Simulation summary

* monoclinic S5Sc6Se (C2/m, no. 12), (010) facet, 5.5 Å film: HSE06 hybrid DFT calculated band-gap energy 0.00 eV
* trigonal Ga-Al compound GaAl5 (P-3m1, no. 164), (10-10) facet, 7.4 Å film: HLE17 average DOS within approximately ±0.2 eV of the Fermi level 0.431 states/eV per atom
* Hf3Ta4NbC8 (P2/m), P substituting for C (next to 3 Hf, 1 Nb and 2 Ta), 1 in 16: BEEF-vdW average DOS within approximately ±0.4 eV of the Fermi level 0.293 states/eV per atom
* trigonal Fe-Co-Ni compound Fe3Co2Ni (P3m1, no. 156), (11-20) facet, 7.3 Å film: DFT (PBEsol) (remark: not the ground state) average DOS within approximately ±0.2 eV of the Fermi level 1.161 states/eV per atom, spin polarization near E_F -55.37 %, maximum site-projected spin moment 2.933 Bohr magnetons
* triclinic copper zinc gallium germanide (Cu8Zn2GaGe) (P-1, no. 2): MACE-MPA-0 (machine-learned potential) bulk modulus 116 GPa
* monoclinic As5Ga7PSb (Cm, no. 8): r2SCAN meta-GGA lattice parameter along the a axis 13.36 Å, lattice constant b 4.035 Å, lattice parameter c 12.09 Å
* trigonal potassium tantalum lead oxide (K3Ta2PbO9) (P-3m1, no. 164), neutral Ta_i center, 30-atom cell: r2SCAN+rVV10 average DOS within approximately ±0.4 eV of the Fermi level 0.080 states/eV per atom
* monoclinic titanium molybdenum nickel silicide (TiMoNi4Si9) (Cm, no. 8), Co_Ni center (site 4 of 4), 1 in 12: DFT (PBEsol) average DOS within approximately ±0.4 eV of the Fermi level 0.407 states/eV per atom
* trigonal calcium lanthanum telluride (CaLa2Te3) (P-3m1, no. 164): DFT (PBEsol) average DOS within approximately ±0.4 eV of the Fermi level 0.503 states/eV per atom
* Sc3WHf3N8 (R-3m): MACE-MPA-0 (machine-learned potential) cell volume per atom 11.9 Å³ per atom
* monoclinic tantalum niobium nitride (TaNbN) (P21/m, no. 11), (010) facet, 6.2 Å film: DFT (PBEsol) average DOS within approximately ±0.2 eV of the Fermi level 0.775 states/eV per atom
* tetragonal CN2NbTi2 (I4mm, no. 107), (110) facet, 10.7 Å film: DFT (PBEsol) vacuum work function 3.24 eV